Calculations on the reaction Si-H + HBr → Si-Br + H2 of one molecule with one Si-H bond in hydrogenated amorphous silicon carbide (SiC:H) with 42% H (modelled as Si40C44H60) (at one 1.48 Å bond picked as typical, with the attacked Si bonded to 1 H, 1 C and 2 Si, and the leaving H to 1 Si) with transition-state theory on r2SCAN+rVV10 (remark: not checked against measurements; the glass is a bond-switching model; other bonds change too; the highest of 2 saddles; the molecule is no longer intact at the start; a higher saddle may lie on the way; no tunnelling or back reaction) yield a log10(A/s⁻¹) at 25 °C (ZPE term included in A) of 13.0, a log₁₀ k (k in s⁻¹, from the reactant complex, 400 °C) of -1.9, a log10(A/s⁻¹) at 400 °C (ZPE term included in A) of 13.0, a log₁₀ k (k in s⁻¹, from the reactant complex, 900 °C) of 4.6 and a log10(A/s⁻¹) at 900 °C (ZPE term included in A) of 13.1. Calculations on the reaction S-S + NH3 → S-NH2 + H-S of one molecule with one S-S bond in amorphous GeS2 (at one 2.06 Å bond picked as typical, with the attacked S bonded to 1 S and 1 Ge, and the leaving S to 1 S and 1 Ge at an angle of 94° to the bond) with transition-state theory on r2SCAN+rVV10 (remark: not checked against measurements; a learned potential made the glass; other bonds change too; the highest of 2 saddles; includes the molecule's move from another atom, where it may react more easily; no tunnelling or back reaction) yield a log10(A/s⁻¹) at 25 °C (ZPE term included in A) of 12.8, a log₁₀ k (k in s⁻¹, from the reactant complex, 400 °C) of -3.2, a log10(A/s⁻¹) at 400 °C (ZPE term included in A) of 12.8, a log₁₀ k (k in s⁻¹, from the reactant complex, 900 °C) of 3.6 and a log10(A/s⁻¹) at 900 °C (ZPE term included in A) of 12.7. With transition-state theory on r2SCAN+rVV10, we obtain for the reaction Si-O + HCl → Si-Cl + H-O of one molecule with one Si-O bond in amorphous SiOₓ with x = 1.75 (modelled as Si40O70) (at one 1.62 Å bond picked as typical, with the attacked Si bonded to 3 O and 1 Si, and the leaving O to 2 Si at an angle of 156° to the bond) (remark: not checked against measurements; the glass is a bond-switching model; rough, as the saddle's unstable mode wasn't resolved; no tunnelling or back reaction) a log10(A/s⁻¹) at 25 °C (ZPE term included in A) of 12.9, a log₁₀ k (k in s⁻¹, from the reactant complex, 400 °C) of 3.3, a log₁₀ k$_{eff}$ (effective rate per bond in s⁻¹, equilibrium with 1 bar gas, 400 °C) of -11.3, a log10(A/s⁻¹) at 400 °C (ZPE term included in A) of 12.6, a log₁₀ k (k in s⁻¹, from the reactant complex, 900 °C) of 7.1 and a log₁₀ k$_{eff}$ (effective rate per bond in s⁻¹, equilibrium with 1 bar gas, 900 °C) of -4.3. Calculations on the reaction Si-H + H2 → Si-H + H2 of one molecule with one Si-H bond in Si$_{52}$N$_{56}$H$_{16}$ model of Si-rich a-SiN:H with 13% hydrogen content (at one 1.48 Å Si–H bond selected for a low product energy, attacked Si coordinated by 2 H and 2 N, leaving H by 1 Si) with transition-state theory on r2SCAN+rVV10 (remark: not checked against measurements; the glass is a bond-switching model; other bonds change too; no tunnelling or back reaction) yield a log10(A/s⁻¹) at 900 °C (ZPE term included in A) of 11.5. With transition-state theory on r2SCAN+rVV10, we obtain for the reaction Te-O + NH3 → Te-NH2 + H-O of one molecule with one Te-O bond in vitreous TeO$_{2}$ (at one 1.84 Å bond picked for a low transition state, with the attacked Te bonded to 4 O, and the leaving O to 1 Te) (remark: not checked against measurements; a learned potential made the glass; the attacked bond doesn't fully break; no tunnelling or back reaction) a log10(A/s⁻¹) at 25 °C (ZPE term included in A) of 14.9, a log₁₀ k (k in s⁻¹, from the reactant complex, 400 °C) of 7.7, a log₁₀ k$_{eff}$ (effective rate per bond in s⁻¹, equilibrium with 1 bar gas, 400 °C) of -2.6, a log10(A/s⁻¹) at 400 °C (ZPE term included in A) of 13.8, a log₁₀ k (k in s⁻¹, from the reactant complex, 900 °C) of 10.0 and a log₁₀ k$_{eff}$ (effective rate per bond in s⁻¹, equilibrium with 1 bar gas, 900 °C) of 0.6. Calculations on the reaction Se-Se + HCl → Se-Cl + H-Se of one molecule with one Se-Se bond in amorphous As2Se3 (at one 2.36 Å bond picked for a low transition state, with the attacked Se bonded to 1 Se and 1 As, and the leaving Se to 1 Se and 1 As at an angle of 99° to the bond) with transition-state theory on r2SCAN+rVV10 (remark: not checked against measurements; a learned potential made the glass; other bonds change too; the highest of 2 saddles; rough, as the saddle's unstable mode wasn't resolved; a higher saddle may lie on the way; no tunnelling or back reaction) yield a log10(A/s⁻¹) at 25 °C (ZPE term included in A) of 12.8, a log₁₀ k (k in s⁻¹, from the reactant complex, 400 °C) of 7.3, a log₁₀ k$_{eff}$ (effective rate per bond in s⁻¹, equilibrium with 1 bar gas, 400 °C) of -1.7, a log10(A/s⁻¹) at 400 °C (ZPE term included in A) of 12.9, a log₁₀ k (k in s⁻¹, from the reactant complex, 900 °C) of 9.7 and a log₁₀ k$_{eff}$ (effective rate per bond in s⁻¹, equilibrium with 1 bar gas, 900 °C) of 1.6. With transition-state theory on r2SCAN+rVV10, we obtain for the reaction Si-O + NH3 → Si-NH2 + H-O of one molecule with one Si-O bond in B-doped silica glass with B/Si = 4/15 (simulated as Si$_{30}$B$_{8}$O$_{72}$) (at one 1.63 Å bond picked for a low transition state and for a low product, with the attacked Si bonded to 4 O, and the leaving O to 1 B and 1 Si at an angle of 137° to the bond) (remark: not checked against measurements; the glass is a bond-switching model; no tunnelling or back reaction) a log10(A/s⁻¹) at 900 °C (ZPE term included in A) of 12.6. With transition-state theory on r2SCAN+rVV10, we obtain for the reaction Si-O + HCl → Si-Cl + H-O of one molecule with one Si-O bond in a-SiO$_{2}$ (normal density, bond-switching model) (for one 1.62 Å Si–O bond chosen for its low-energy transition state, attacked Si coordinated by 4 O, leaving O by 2 Si, Si–O–Si angle 122°) (remark: not checked against measurements; the glass is a bond-switching model; the attacked bond doesn't fully break; no tunnelling or back reaction) a log10(A/s⁻¹) at 25 °C (ZPE term included in A) of 13.3, a log₁₀ k (k in s⁻¹, from the reactant complex, 400 °C) of 8.3, a log₁₀ k$_{eff}$ (effective rate per bond in s⁻¹, equilibrium with 1 bar gas, 400 °C) of 1.8, a log10(A/s⁻¹) at 400 °C (ZPE term included in A) of 12.9, a log₁₀ k (k in s⁻¹, from the reactant complex, 900 °C) of 10.1 and a log₁₀ k$_{eff}$ (effective rate per bond in s⁻¹, equilibrium with 1 bar gas, 900 °C) of 3.5. Calculations on the reaction Si-Si + HCl → Si-Cl + H-Si of one molecule with one Si-Si bond in SiOₓ (amorphous, x = 1.5, cell formula Si$_{44}$O$_{66}$) (single reaction site chosen for low E$_{TS}$, 2.3 Å bond, first shell of attacked Si: 2 O and 2 Si, of leaving Si: 3 O and 1 Si, θ at the leaving atom = 107°, 108° and 116° relative to the bond) with transition-state theory on r2SCAN+rVV10 (remark: not checked against measurements; the glass is a bond-switching model; other bonds change too; no tunnelling or back reaction) yield a log10(A/s⁻¹) at 900 °C (ZPE term included in A) of 12.6. With transition-state theory on r2SCAN+rVV10, we obtain for the reaction Sn-O + H2O → Sn-OH + H-O of one molecule with one Sn-O bond in vitreous ZnSnO$_{3}$ (one scissile bond of 2.02 Å picked for a low-energy TS, attacked Sn centre bearing 5 O, departing O bearing 1 Zn and 2 Sn at 117° and 141° to the scissile bond) (remark: not checked against measurements; a learned potential made the glass; other bonds change too; includes the molecule's move from another atom, where it may react more easily; rough, as the saddle's unstable mode wasn't resolved; no tunnelling or back reaction) a log10(A/s⁻¹) at 25 °C (ZPE term included in A) of 13.2, a log10(A/s⁻¹) at 400 °C (ZPE term included in A) of 13.1 and a log10(A/s⁻¹) at 900 °C (ZPE term included in A) of 13.1. With transition-state theory on r2SCAN+rVV10, we obtain for the reaction Si-C + HCl → Si-Cl + H-C of one molecule with one Si-C bond in amorphous silicon oxycarbide with 9% C and no H (modelled as Si42C10O64) (at one 1.97 Å bond picked for a low transition state, with the attacked Si bonded to 2 O and 2 C, and the leaving C to 4 Si at angles of 84°, 104° and 129° to the bond) (remark: not checked against measurements; the glass is a bond-switching model; no tunnelling or back reaction) a log10(A/s⁻¹) at 25 °C (ZPE term included in A) of 13.1, a log₁₀ k (k in s⁻¹, from the reactant complex, 400 °C) of 1.5, a log₁₀ k$_{eff}$ (effective rate per bond in s⁻¹, equilibrium with 1 bar gas, 400 °C) of -2.9, a log10(A/s⁻¹) at 400 °C (ZPE term included in A) of 12.4, a log₁₀ k (k in s⁻¹, from the reactant complex, 900 °C) of 5.9 and a log₁₀ k$_{eff}$ (effective rate per bond in s⁻¹, equilibrium with 1 bar gas, 900 °C) of 0.8. Calculations on the reaction Si-CH3 + HBr → Si-Br + CH4 of one molecule with one Si-CH3 bond in Si$_{27}$C$_{18}$O$_{45}$H$_{54}$ model of porous organosilicate glass (SiCOH) with two methyls for every three silicon atoms (attack on Si bonded to 3 O and 1 C, cleaving one typical 1.84 Å bond to C that carries 3 H and 1 Si, at 110°, 111° and 111° to that bond) with transition-state theory on r2SCAN+rVV10 (remark: not checked against measurements; the glass is a bond-switching model; no tunnelling or back reaction) yield a log10(A/s⁻¹) at 25 °C (ZPE term included in A) of 11.8, a log₁₀ k (k in s⁻¹, from the reactant complex, 400 °C) of -1.8, a log₁₀ k$_{eff}$ (effective rate per bond in s⁻¹, equilibrium with 1 bar gas, 400 °C) of -6.3, a log10(A/s⁻¹) at 400 °C (ZPE term included in A) of 12.1, a log₁₀ k (k in s⁻¹, from the reactant complex, 900 °C) of 4.2 and a log₁₀ k$_{eff}$ (effective rate per bond in s⁻¹, equilibrium with 1 bar gas, 900 °C) of -1.2. With transition-state theory on r2SCAN+rVV10, we obtain for the reaction Al-O + CH3OH → Al-OCH3 + H-O of one molecule with one Al-O bond in vitreous LaAlO$_{3}$ (single representative site, bond length 1.75 Å, nearest neighbors 4 O for the attacked Al and 2 Al and 2 La for the leaving O, whose other bonds lie at 85°, 121° and 126° to the breaking bond) (remark: not checked against measurements; a learned potential made the glass; other bonds change too; includes the molecule's move from another atom, where it may react more easily; the attacked bond doesn't fully break; a higher saddle may lie on the way; no tunnelling or back reaction) a log10(A/s⁻¹) at 25 °C (ZPE term included in A) of 13.3, a log10(A/s⁻¹) at 400 °C (ZPE term included in A) of 13.3 and a log10(A/s⁻¹) at 900 °C (ZPE term included in A) of 13.3. Calculations on the reaction Ga-O + H2O → Ga-OH + H-O of one molecule with one Ga-O bond in amorphous InGaZnO4 (at one 1.87 Å bond picked as typical, with the attacked Ga bonded to 5 O, and the leaving O to 1 Ga, 2 Zn and 1 In at angles of 103°, 106° and 131° to the bond) with transition-state theory on r2SCAN+rVV10 (remark: not checked against measurements; a learned potential made the glass; other bonds change too; includes the molecule's move from another atom, where it may react more easily; rough, as the saddle's unstable mode wasn't resolved; the attacked bond doesn't fully break; no tunnelling or back reaction) yield a log10(A/s⁻¹) at 25 °C (ZPE term included in A) of 12.5, a log10(A/s⁻¹) at 400 °C (ZPE term included in A) of 12.5 and a log10(A/s⁻¹) at 900 °C (ZPE term included in A) of 12.5. Calculations on the reaction Si-O + HBr → Si-Br + H-O of one molecule with one Si-O bond in Si$_{30}$C$_{10}$O$_{55}$H$_{30}$ model of organosilicate glass (SiCOH) with a methyl-to-silicon ratio of 1:3 (a single typical 1.63 Å bond between the attacked Si (bound to 3 O, 1 C) and the leaving O (bound to 2 Si, bond angle 144°)) with transition-state theory on r2SCAN+rVV10 (remark: not checked against measurements; the glass is a bond-switching model; the attacked bond doesn't fully break; a higher saddle may lie on the way; no tunnelling or back reaction) yield a log10(A/s⁻¹) at 900 °C (ZPE term included in A) of 12.0. Calculations on the reaction Si-O + HCl → Si-Cl + H-O of one molecule with one Si-O bond in vitreous Hf$_{2}$Si$_{2}$O$_{5}$N$_{2}$ (single site chosen for a low-energy transition state: bond length 1.61 Å, Si under attack with 3 O and 1 N neighbors, departing O with 2 Si neighbors and a bond angle of 176°) with transition-state theory on r2SCAN+rVV10 (remark: not checked against measurements; a learned potential made the glass; includes the molecule's move from another atom, where it may react more easily; the attacked bond doesn't fully break; a higher saddle may lie on the way; no tunnelling or back reaction) yield a log10(A/s⁻¹) at 25 °C (ZPE term included in A) of 13.4, a log10(A/s⁻¹) at 400 °C (ZPE term included in A) of 12.8 and a log10(A/s⁻¹) at 900 °C (ZPE term included in A) of 12.7. With transition-state theory on r2SCAN+rVV10, we obtain for the reaction Ta-O + HCl → Ta-Cl + H-O of one molecule with one Ta-O bond in vitreous Ta$_{2}$O$_{5}$ (for one 1.89 Å Ta–O bond chosen for its low-energy transition state, attacked Ta coordinated by 5 O, leaving O by 2 Ta, Ta–O–Ta angle 160°) (remark: not checked against measurements; a learned potential made the glass; rough, as the saddle's unstable mode wasn't resolved; the attacked bond doesn't fully break; a higher saddle may lie on the way; no tunnelling or back reaction) a log10(A/s⁻¹) at 25 °C (ZPE term included in A) of 13.4, a log10(A/s⁻¹) at 400 °C (ZPE term included in A) of 12.9 and a log10(A/s⁻¹) at 900 °C (ZPE term included in A) of 12.8. Calculations on the reaction Ge-Ge + HF → Ge-F + H-Ge of one molecule with one Ge-Ge bond in vitreous GeSe (single reaction site chosen for low E$_{TS}$, 2.59 Å bond, first shell of attacked Ge: 2 Se and 1 Ge, of leaving Ge: 3 Se and 1 Ge, θ at the leaving atom = 107°, 116° and 122° relative to the bond) with transition-state theory on r2SCAN+rVV10 (remark: not checked against measurements; a learned potential made the glass; no tunnelling or back reaction) yield a log10(A/s⁻¹) at 900 °C (ZPE term included in A) of 13.8.